Calculated properties

[DFT-r2SCAN] NaLa3Zn4I2 (R-3m, rhombohedral): largest local moment = 0.05 Bohr magnetons, net magnetization = 0.00 T, absolute DOS spin polarization at EF = 17 %, energetic preference for ferromagnetism over the lowest-lying alternative ordering = 14 meV per magnetic atom
[DFT-r2SCAN] In2GaAlP4 (Pc, monoclinic): theoretical electronic band gap = 1.89 eV [experiment: Al0.25Ga0.25In0.5P (alloy, F-43m): band gap 2.25 eV (disordered alloy, at direct-indirect crossover composition)]
[DFT-HSE06] InGa3SeS3 (R3m, rhombohedral): theoretical Eg (direct) = 1.97 eV
[r2SCAN+rVV10] KAuPo (Pmma): theoretical Eg (direct) = 0.85 eV
[DFT-PBE] NaLiAu (Pnma, orthorhombic): D_calc = 5.91 g/cc, energy relative to the most stable decomposition products = 27 meV/atom, cohesive energy of the solid = 2.26 eV/atom, density of states at the Fermi energy = 0.28 per eV per atom
[DFT-r2SCAN] BaSr2Br5Cl (P3m1, trigonal): formation energy per atom = -2.52 eV/atom
[a learned potential, at 300 K with vibrations, on a structure that the potential relaxed and DFT didn't] Mo3Te2Br2 (R3, rhombohedral): vibrationally corrected equilibrium volume at 300 K (machine learning interatomic potential) = 24.76 Å³/atom
[DFT-r2SCAN] LiPtTe (F-43m): 300 K resistivity of 8-nm-wide square nanowires calculated with the r²SCAN functional = 34.0 μΩ-cm
[r2SCAN+rVV10] Tl2I4O3 (Cm, monoclinic): V/N = 28.9 Å³/atom
[DFT-r2SCAN] thallium indium disulfide (TlInS2) (I-42d, tetragonal): electron effective mass = 0.96 mₑ
[HSE06 with spin-orbit coupling] GaNH2 (P3m1, trigonal): conduction-band-edge spin splitting calculated with HSE06 = 0.000 meV, HSE06 band gap including spin-orbit coupling = 4.96 eV, spin splitting at the top of the valence band with the HSE06 hybrid functional = 0.000 meV, Rashba spin-orbit coupling parameter at the bottom of the conduction band in HSE06 = 0.01 eV Å, VBM Rashba splitting coefficient calculated with HSE06 = 0.00 eV Å, direct–fundamental bandgap difference ΔEg in HSE06 with SOC = 0.00 eV
[DFT-r2SCAN] WTc3AlB4 (Imm2): magnetic moment per atom = 0.00 Bohr magnetons per atom
[DFT-HSE06] NaCuIn2O4 (P-3m1, trigonal): theoretical Eg (direct) = 2.65 eV
[r2SCAN+rVV10] BaAu2GeSe4 (I222, orthorhombic): highest hole effective mass in any crystal direction = 1.65 mₑ, energy separation between the highest and second-highest valence bands at the VBM k-point = 1.25 eV, smallest vertical gap to the next band up among states near the conduction band edge = 1.56 eV, smallest energy separation to the next band among states near the valence band maximum = 1.17 eV, maximum electron or hole effective mass over all directions = 1.65 mₑ
[the Bethe-Salpeter equation (on r2SCAN's bands)] alpha-Zr2N2S, gap: G0W0: Bethe-Salpeter binding energy Eb of the first singlet exciton = 0.083 eV, offset above S1 of the lowest singlet exciton that is not optically dark = 83 meV
[DFT (LDA)] FeB-type manganese monoboride: reflectance at a wavelength of 58.4 nm from time-dependent density functional theory = 32.6 %, reflectance at a wavelength of 30.4 nm from time-dependent density functional theory = 0.95 %, TDDFT absorption depth at 58.4 nm = 6.1 nm, TDDFT absorption depth at 30.4 nm = 27.4 nm